Calculated properties

We ran r2SCAN meta-GGA on PbHgLi$_{2}$ (P6$_{3}$/mmc) (on the lattice of Li2MgPb) (remark: doubtful) and found that its density of states within about 0.2 eV of the Fermi level is 0.075 states/eV per atom.